Calculated properties

compound	space group	theory	remark	ΔH_mix relative to Hf8C5 (R-3m) and Ta8C5 (R-3m) [meV atom⁻¹]
Hf7TaC5	Cm	r²SCAN	doubtful: it includes the strain energy of another functional's geometry	-9.424